Calculated properties

Q: What does PBE give for a 2D sheet of SnSe$_2$?
A: The unit-cell parameter a is 3.869 angstrom, the mean nearest-neighbor separation is 2.745 angstrom, the thickness between the outermost atoms is 3.192 angstrom, the shortest Se nearest-neighbour distance is 2.745 angstrom and the longest Se bond length in the first coordination shell is 2.745 angstrom.

Q: What does PBEsol give for tetragonal AgLiSe [P4/mmm] (remark: without LO-TO splitting)?
A: The ω$_{max}$(Γ) is 282 cm^-1.